solid Nb(C8H9S)5 (C8H9S has SMILES Cc1cccc(C)c1[S-]), molecular solid, space group: P-1, formula units per primitive cell: 2 | rev-vdW-DF2 | average Nb–S bond length 2.401 Å | shortest intermolecular C···H distance 2.50 Å | shortest intermolecular S···C distance 3.36 Å | shortest intermolecular S···H distance 2.81 Å